{"compound": "MnCoNi2B4", "space_group": "Pm", "method": "DFT-PBEsol", "Mn-site bond length averaged over the 7 nearest neighbours [Å]": 2.113}